First-principles data

According to rev-vdW-DF2//r2SCAN+rVV10, the etch step (*O)2Si(OH)2 + H2O(g) → (*O)Si(OH)3 + *OH (H2O breaking the Si-O back bond; once the site has reacted with 1 H2O) on SiO2 (amorphous, OH surface density 4.1/nm²) (Si site with initial Si-O bond lengths of 1.62, 1.63, 1.63 and 1.64 Å, cleavage of the 1.63 Å bond, 1.45 nm² surface cell) (remark: r2SCAN+rVV10 missed its lab check on barriers; a higher saddle may lie on the way; one patch of a glass that a learned potential made; one site of one small amorphous model; the surface is metastable, as it has a lower form) has an E_act (adsorbed reactants → TS) of 1.70 eV, an E_TS (relative to separated reactants) of 0.96 eV and a backward activation energy E_a,b of 1.36 eV.